Hf(Nb) in Ba₃FeNb₂O₉ (space group P3̄m1, no. 164) (1-in-6 replacement) was studied in r²SCAN (remark: doubtful), where its substitutional energy equals -2.2 eV.
Cl(F) (next to 1 V) in Cs₂VF₄ (space group I4/mmm, no. 139) (1-in-20 replacement) was studied in HSE (remark: not the ground state), where its substitutional energy equals 2.1 eV.
Within HSE, Zn(Ge) (6-fold site) in Ta₁₀Ge₇ (space group P3̄1m, no. 162) (1-in-14 replacement) is found to have a substitutional energy of 0.9 eV.
Te(Bi) (8-fold site) in Ba₂ZnBi₂ (space group Cmc2₁, no. 36) (1-in-12 replacement) was studied in GGA-PBEsol (remark: doubtful), where its substitutional energy equals -1.1 eV.
Cl(Se) (5-fold site) in RbSnSe₂S (space group P1̄, no. 2) (1-in-12 replacement) was studied in GGA-PBEsol, where its substitutional energy equals -0.3 eV.
Within rVV10, Al substituting for Se (site 2 of 3) in HfSe3 (space group P21/m) (1 in 24) (remark: doubtful) is found to have a substitutional energy of -0.2 eV.
Within r²SCAN, Mn(Fe) (12-fold site) in Fe₅GaP (space group P4/mmm, no. 123) (1-in-20 replacement) is found to have a substitutional energy of -0.2 eV.
Pd substituting for Pt (next to 4 Al, 4 Ni and 4 Pt) in Pt4Ni3Al2 (space group C2/m) (1 in 16) was studied in r2SCAN+rVV10, where its substitutional energy equals 0.2 eV.
Within r2SCAN+SOC, Hf(Zr) in ZrTaC₂ (space group R3̄m, no. 166) (1-in-8 replacement) (remark: doubtful: it includes the strain energy of another functional's geometry) is found to have a substitutional energy of -0.1 eV.
Within MACE-MPA-0 (machine-learned potential), Co(Ni) in Rh₇Ni₂ (space group P3̄1m, no. 162) (1-in-6 replacement) is found to have a substitutional energy of 0.0 eV.
Within GGA-PBEsol, La substituting for Y in Y2PdGa (space group Fm-3m) (1 in 16) is found to have a substitutional energy of 0.4 eV.
In(Sn) in Ba₂CaSnSe₄ (space group P2/m, no. 10) (1-in-4 replacement) was studied in MACE-MPA-0 (machine-learned potential), where its substitutional energy equals 0.2 eV.
Within GGA-PBEsol, Co(Al) in Sc₆Al₂CN (space group I4/mmm, no. 139) (1-in-6 replacement) is found to have a substitutional energy of 2.6 eV.
Within HSE06+D3(BJ), As(S) (site 1 of 2) in SnPtS₂Te₂ (space group P3m1, no. 156) (1-in-8 replacement) is found to have a substitutional energy of 0.8 eV.
Pd(Si) (site 2 of 2) in SiSe₂ (space group P2₁/c, no. 14) (1-in-8 replacement) was studied in HSE06+D3(BJ) (remark: doubtful: this method may have relaxed the cell to another structure than the given one), where its substitutional energy equals 2.4 eV.
Within r²SCAN, Au substituting for Pd in MnFe2Pd2Ni7 (space group P-4m2) (1 in 8) is found to have a substitutional energy of 0.4 eV.
Within HSE, In(Si) in CoAl₆Si₂ (space group P31m, no. 157) (1-in-12 replacement) (remark: doubtful) is found to have a substitutional energy of 0.8 eV.
O substituting for F in Rb2ScAgF6 (space group I4/mmm) (1 in 18) was studied in GGA-PBEsol, where its substitutional energy equals 3.1 eV.
Within BEEF-vdW, Pt(Pd) (site 3 of 4) in keithconnite (Pd₂₀Te₇) (1-in-20 replacement) (remark: doubtful: it includes the strain energy of another functional's geometry) is found to have a substitutional energy of 0.5 eV.
Within MACE-MPA-0 (machine-learned potential), Ag(Cu) in Mg₄CuO₅ (space group I4/mmm, no. 139) (1-in-5 replacement) is found to have a substitutional energy of 1.1 eV.
Zn(In) in AgInSe₂ (space group R3̄m, no. 166) (1-in-7 replacement) was studied in r²SCAN, where its substitutional energy equals 0.9 eV.
Within SG4, Cd(Ag) in ScPt₂Ag (space group I4/mmm, no. 139) (1-in-8 replacement) is found to have a substitutional energy of -0.3 eV.
Within r2SCAN-L, Sc(Nb) in rhombohedral KNbO₃ (space group R3m, no. 160) (1-in-7 replacement) (remark: doubtful: it includes the strain energy of another functional's geometry) is found to have a substitutional energy of 2.5 eV.
Al substituting for Ga in GaB4P5 (space group R3m) (1 in 4) was studied in r2SCAN+SOC (remark: doubtful: it includes the strain energy of another functional's geometry), where its substitutional energy equals -0.3 eV.